formula, space group, system, theory, volume [Å³ per atom]
InAlPSb, R3m, +1% biaxial strain in the (0001) plane, PBE, 29
NaLiB2O4, I-4, at 6 GPa, PBE, 8